Computed values

Task: estimate the optB88-vdW//r2SCAN+rVV10 result for bis(1-dimethylamino-2-propoxo)nickel adsorbed on a full inhibitor layer of (dimethylamino)trimethylsilane (bound by SiMe3(NMe2) + H* → SiC3H9* + C2H7N; 2.8 per nm²) on amorphous SiO2 with 4.1 OH per 100 Å² of surface (1.45 nm² cell) (remark: not checked against measurements; crowded by its periodic images; one patch of a glass that a learned potential made; the slab has a lower form).
Answer: non-dissociative adsorption energy (negative if bound) -0.89 eV

Task: estimate the r2SCAN+rVV10 result for tetrakis(ethylmethylamido)hafnium adsorbed on TiN(111) with a full monolayer of O at the next-layer N lattice sites and 1/3 ML H bonded to O (1.62 nm² cell) (remark: not checked against measurements).
Answer: non-dissociative adsorption energy (negative if bound) -1.27 eV

Task: estimate the rev-vdW-DF2//r2SCAN+rVV10 result for H2 adsorbed on amorphous HfO2 with 6.7 OH/nm² after O-H* + Ru(cymene)(chd) → O-Ru(cymene)(chd·H)* (1.19 nm² cell) (remark: not checked against measurements; one patch of a glass that a learned potential made).
Answer: non-dissociative adsorption energy (negative if bound) -0.11 eV

Task: estimate the rev-vdW-DF2//r2SCAN+rVV10 result for tricarbonyl(trimethylenemethane)ruthenium adsorbed on a full inhibitor layer of butyl(dimethylamino)dimethylsilane (bound by SiMe2(nBu)(NMe2) → SiC8H20N* + ½ H2; 1.3 per nm²), less one molecule per cell, on bare Cu(111) (1.48 nm² cell) (remark: not checked against measurements).
Answer: non-dissociative adsorption energy (negative if bound) -0.58 eV

Q: What does rev-vdW-DF2//r2SCAN+rVV10 give for bis(acetylacetonato)dicarbonylruthenium adsorbed on a full inhibitor layer of acetic acid (bound by AcOH → C2H3O2* + ½ H2; 7.6 per nm²), less one molecule per cell, on Ru(0001) (clean surface) (1.57 nm² cell) (remark: not checked against measurements)?
A: The non-dissociative adsorption energy (negative if bound) is -0.75 eV.

Q: What does HSE06-D3(BJ)//r2SCAN+rVV10 give for H2 adsorbed on Si(100)-(2×1), with one H on each dimer atom, carrying the product of Si-H* + Ru(dmpd)2 → Si-Ru(dmpd)* + Hdmpd (with further changes of bonds) (1.18 nm² cell) (remark: not checked against measurements; includes a rearrangement of the surface; the precursor's own reaction is doubtful)?
A: The non-dissociative adsorption energy (negative if bound) is -0.19 eV.

Task: estimate the rev-vdW-DF2//r2SCAN+rVV10 result for H2 adsorbed on amorphous Al2O3 with 7.2 OH per nm² after the reaction O-H* + CoCp2 → O-Co(C5H5)* + CpH (1.11 nm² cell) (remark: not checked against measurements; includes a rearrangement of the surface; its electronic state is in doubt; one patch of a glass that a learned potential made; the precursor's own reaction is doubtful; the slab has a lower form).
Answer: non-dissociative adsorption energy (negative if bound) -0.14 eV

Q: What does HSE06-D3(BJ)//r2SCAN+rVV10 give for H2O adsorbed on a full inhibitor layer of acetic acid (bound by AcOH + OH* → C2H3O2* + H2O; 4.1 per nm²) on amorphous MoO3 surface bearing 4.1 OH groups per square nanometer, a model of the native oxide on Mo metal (1.46 nm² cell) (remark: r2SCAN+rVV10 missed its lab check on layers' densities and losses; one patch of a glass that a learned potential made)?
A: The non-dissociative adsorption energy (negative if bound) is -0.39 eV.

Task: estimate the HSE06-D3(BJ)//r2SCAN+rVV10 result for tetrakis(tert-butoxo)hafnium adsorbed on a-Si3N4 with 4.3 F/nm² and 4.3 NH/nm² (1.16 nm² cell) (remark: not checked against measurements; crowded by its periodic images; one patch of a glass that a learned potential made; the slab has a lower form).
Answer: non-dissociative adsorption energy (negative if bound) -1.38 eV

Task: estimate the optB88-vdW//r2SCAN+rVV10 result for bis(cyclopentadienyl)ruthenium adsorbed on (2×1) oxygen-covered Mo(110) surface (½ ML in threefold sites) (1.12 nm² cell) (remark: not checked against measurements).
Answer: non-dissociative adsorption energy (negative if bound) -0.81 eV

Task: estimate the rev-vdW-DF2//r2SCAN+rVV10 result for tris(cyclopentadienyl)lanthanum adsorbed on a full inhibitor layer of (dimethylamino)trimethylsilane (bound by SiMe3(NMe2) → SiC5H14N* + ½ H2; 2.0 per nm²), less one molecule per cell, on W(110) (clean surface) (1.48 nm² cell) (remark: not checked against measurements).
Answer: non-dissociative adsorption energy (negative if bound) -2.26 eV

Q: What does r2SCAN+rVV10 give for MoCl5 adsorbed on a full inhibitor layer of acetic acid (bound by AcOH + OH* → C2H3O2* + H2O; 3.4 per nm²) on amorphous WO3 slab with a surface OH density of 4.1 per nm², modeling the native oxide on tungsten (1.46 nm² cell) (remark: not checked against measurements; one patch of a glass that a learned potential made)?
A: The non-dissociative adsorption energy (negative if bound) is -1.13 eV.

Q: What does HSE06-D3(BJ)//r2SCAN+rVV10 give for (cyclopentadienyl)tris(dimethylamido)hafnium adsorbed on (2×1)-reconstructed Si0.5Ge0.5(100) with each dimer atom capped by one H (1.22 nm² cell) (remark: not checked against measurements; one random arrangement of the alloy)?
A: The non-dissociative adsorption energy (negative if bound) is -0.83 eV.